Simulation summary

PbSbAsO6 in P312, (11-20) surface, 7.8 Å film | DFT-PBE | IP 7.21 eV
MnZrO3 in R-3, neutral hydrogen interstitial, calculated in a cell of 40 atoms | DFT-PBEsol | maximum atomic displacement in the host lattice 0.663 Å
ScGa3O6 in P-3m1, neutral oxygen-site vacancy (next to 4 Ga), calculated in a cell of 30 atoms | DFT-PBE | mean outward relaxation of the nearest neighbours around the defect 0.035 Å | maximum atomic displacement in the host lattice 0.650 Å
CaCdSn2O6 in R3 | MACE-MPA-0+D3(BJ) (machine-learned potential) | Voigt–Reuss–Hill shear modulus 51.53 GPa | aggregate Young's modulus Y (VRH) 137.1 GPa | highest phonon frequency at q = 0 for the cell used in the calculation 603.9 cm^-1 | mixing enthalpy with respect to R-3 CaSnO3 and R-3 CdSnO3 -6.186 meV atom⁻¹ | Poisson's ratio from the Hill-averaged bulk and shear moduli 0.330 | longitudinal wave speed cL in a polycrystal 5.816 km/s
β-ZrSi in Cmcm, (001) surface, 9.4 Å film | DFT (LDA) (remark: doubtful: it includes the strain energy of another functional's geometry) | surface energy 2.10 J/m²
(11-20)-oriented hexagonal yttrium oxysulfide surface in P-3m1, 7.6-Å-thick slab | DFT-PBE | IP 4.57 eV
(001)-oriented calcium magnesium silicide surface in Pnma, 4.1-Å-thick slab | DFT-PBEsol | IP 2.67 eV
(110)-oriented zinc blende ZnS surface in F-43m, 15.1-Å-thick slab | Stillinger-Weber (force field) | surface energy 1.19 J/m²
(11-20)-oriented CuPt-ordered InGaSb2 surface, 6.6-Å-thick slab | DFT (LDA) | surface energy 0.58 J/m²
aluminum nitride, (10-10) surface slab, approx. thickness 8 Å, In instead of the outermost Al | DFT-r2SCAN | CBM depth below vacuum 4.07 eV
(11-20)-oriented cadmium tin phosphide surface in R3m, 6.2-Å-thick slab | vdW-DF-C09 (remark: doubtful) | electronic density of states near the Fermi level (within about 0.2 eV) 0.228 states/eV per atom
niobium monoxide in Pm-3m, neutral oxygen-site vacancy, calculated in a cell of 24 atoms | DFT-PBEsol | electronic density of states near the Fermi level (within about 0.4 eV) 0.408 states/eV per atom